Computed values

When the reaction O-H* + MoO2Cl2 → O-MoO2Cl* + HCl at a full inhibitor layer of butyltrihydroxysilane (bound by Si(nBu)(OH)3 + H* → SiC4H11O2* + H2O; 2.8 per nm²), less one molecule per cell, on amorphous SiO2 with 4.1 OH per nm² (1.45 nm² cell) is calculated with r²SCAN+rVV10 (remark: not checked against measurements; one patch of a glass that a learned potential made; the slab has a lower form), the transition-state level, with the zero of energy at the separated reactants is -0.57 eV, the surface reaction barrier starting from the adsorbed state is 0.48 eV, the reaction energy from the separated reactants to the adsorbed products is -0.99 eV and the reaction energy from the separated reactants to the separated products is -0.53 eV.
We ran rev-vdW-DF2 on an adlayer of acac on the Ni/Si-terminated NiSi(111) surface (1.16 nm² cell, acac: acetylacetonate) (remark: not checked against measurements) and found that its coverage-dependent average formation energy per adsorbate, θ = 1.7 nm⁻², relative to CH4, H2O and H2 in the gas phase is 3.32 eV, its coverage-dependent average formation energy per adsorbate, θ = 2.6 nm⁻², relative to CH4, H2O and H2 in the gas phase is 3.29 eV and its coverage-dependent average formation energy per adsorbate, θ = 4.3 nm⁻², relative to CH4, H2O and H2 in the gas phase is 4.39 eV.
We ran DFT-PBEsol on a freestanding (111) thin film (t = 0.8 nm) of Co (space group Fm-3m, #225) (4 monolayers) (remark: this method missed its lab check on elements' work functions) and found that its Φ is 5.12 eV.
When the gas-phase MoO2Cl2···AlH(CH3)2 adduct formed prior to ligand exchange to MoH(O)2Cl and Al(CH3)2Cl (calculated as a singlet) is calculated with ωB97X-D3(BJ), the distance between the Al and Cl atoms that become bonded in the reaction is 3.83 Å and the Al-Cl Mayer bond order (bond formed by the reaction) is 0.00.
We ran HSE06 on r²SCAN geometries on an O atom (bonded to 2 In and 2 Zn; to 1 In and 2 Zn without the defect; 2.96 Å from the defect) at an O vacancy holding two H (charge 0; as two H on metals; the missing O was bonded to 2 In and 1 Ga; nearest metals Ga at 1.8 Å, In at 2.1 Å, Zn at 3.0 Å, In at 3.2 Å and Zn at 3.4 Å) in amorphous In-Ga-Zn oxide (In:Ga:Zn = 5:1:6) (remark: such values missed their lab check; a learned potential made the glass; includes a lasting rearrangement of the glass) and found that its ¹⁷O QCC (C_Q) is -2.91 MHz.
When rutile TiO2 with 2 Sc for Ti and 1 O vacancy in 8 formula units (lowest arrangement found, (101) film clamped to the lattice of IrO2, space group P1, the ideal rutile cell's axes) is calculated with DFT-PBEsol (remark: not checked against measurements; undoped rutile TiO2 comes out much too soft; includes local shifts around the defects), the mean polar off-centring of titanium along the a axis is 0.052 Å, the b component of the average Ti polar displacement is 0.050 Å, the average polar displacement of Ti along c is 0.001 Å and the P_ionic from formal oxidation states is 7.6 μC/cm2.
We ran DD-r²SCAN on a vacancy of La in hexagonal La2O3 (space group P-3m1) (net spin 1 μB at charge -2 and 0 μB at charge -3) (remark: one charge is never the lowest (negative U)) and found that its ΔQ (-2/-3) is 3.90 amu^½ Å and its maximum atomic displacement between charge states -2 and -3 is 0.26 Å.
When dissociative electron ionisation of an isolated BH2(PH3) molecule into BH2⁺, neutral PH3 and 2 outgoing electrons is calculated with CCSD(T)//ωB97X-D3(BJ) (remark: not checked against measurements), the thermochemical reaction threshold ΔE(0 K) is 9.68 eV.
We ran r²SCAN+rVV10 on polar orthorhombic (Pca21) HfO2 ((101) film at +3% biaxial strain, single domain, axis 1 the long one and 3 along the polarization as counted from fluorite) (remark: not checked against measurements; functionals disagree widely) and found that its effective piezoelectric coefficient d33,f of a clamped film along the film normal is -2.37 pm/V.
We ran r²SCAN+rVV10 on the Mo monomer at an A step (square microfacet) on Ir(111) (remark: this method missed its lab check on metal adatoms) and found that its atomic adsorption energy at the ascending step edge, relative to the free atom (negative if bound) is -6.512 eV.
When Zn in place of one Mo atom 4.1 Å below the Si-terminated Mo3Si(110) surface is calculated with rev-vdW-DF2, the height of Zn relative to the top atomic plane of the clean surface is -4.09 Å, the off-center displacement of Zn is 0.04 Å, the distance between Zn and the closest Mo atom is 2.49 Å, the distance between Zn and the closest Si atom is 2.69 Å, the Bader charge on Zn is 0.11 e and the Δr_max (host atoms) is 0.04 Å.
We ran DFT-PBEsol on the hop of a host Al atom into an adjacent Al vacancy in TiAl2 (space group Cmmm, #65) (Al start site 2b, end site 2d, hop distance 2.8 Å, Δr = (0.5, 0, 0.5) in crystal coordinates, lattice constants a < b) (remark: not checked against measurements) and found that its migration barrier is 0.99 eV and its energy barrier for the reverse jump is 1.02 eV.
When MoOF4 adsorbed on Mo(110) precovered with 23.2 B per nm² (1.12 nm² cell) is calculated with optB88-vdW//rev-vdW-DF2 (remark: the same calculation in rev-vdW-DF2 missed its lab check on clean surfaces; it may split as it lands; it binds differently on the clean surface), the adsorption energy relative to that on the clean surface (positive = destabilized) is 3.14 eV.
When Rh(C2H5)F/RhAl(110) with mixed Al/Rh termination is calculated with r²SCAN+rVV10//rev-vdW-DF2 (remark: the same calculation in rev-vdW-DF2 missed its lab check), the E_form using solid Rh and CH4, HF and H2 gases as references is 1.35 eV.
When F on O's site in amorphous InGaZnO4 (at an O site originally bonded to Ga at 1.86 Å, Zn at 1.97 Å, In at 2.21 Å) is calculated with DFT-r2SCAN (remark: a learned potential made the glass; not checked against measurements; one site in one model; in a larger cell the conduction band may take its electrons; includes a lasting rearrangement of the glass), the (+1/-1) defect level below the bottom of the conduction band is -0.92 eV.
When tetrakis(dimethylamido)titanium adsorbed on a full inhibitor layer of (dimethylamino)trimethylsilane (bound by SiMe3(NMe2) + H* → SiC3H9* + C2H7N; 3.4 per nm²) on non-crystalline TiO2 with 4.1 surface OH groups per square nanometer (1.46 nm² slab cell, gas phase at 10 Pa) is calculated with transition-state theory on r²SCAN+rVV10 (remark: not checked against measurements; one patch of a glass that a learned potential made; with estimated vibrations), the log10 of the equilibrium site occupancy (fraction of sites) by the intact molecule at 250 °C, neglecting reactions is -9.7.